Calculated properties

amorphous InGaZnO4 of low density (5.53 g/cm³), O atom (bonded to 2 In and 2 Zn; 2.70 Å from the defect) at an O vacancy holding one H (charge -1; as H on metal; the missing O was bonded to 2 In, 1 Ga and 1 Zn; nearest metals Zn at 1.9 Å, Ga at 2.0 Å, In at 2.6 Å, In at 2.8 Å and Ga at 3.2 Å) by HSE06 on r²SCAN geometries (remark: such values missed their lab check; a learned potential made the glass; metals trap two of the electrons, and in HSE06 such forms are almost never as stable as charge +1) → quadrupole coupling C_Q of ¹⁷O -2.61 MHz